{"compound": "2H-WSe2", "system": "Nb-for-W substitution, 2H polytype, at the measured lattice, charge -1, atom: W with 6 Se at 2.52 to 2.53 Å, 3.3 Å from the defect", "method": "r²SCAN ΔSCF", "remark": "such values missed their lab check, which had only other elements", "W 4f binding energy shift with respect to the pristine bulk [eV]": -0.44, "W 4f initial-state CLS vs. defect-free bulk [eV]": -0.44, "final-state relaxation contribution to the W 4f BE shift from the perfect-lattice value [eV]": 0.00}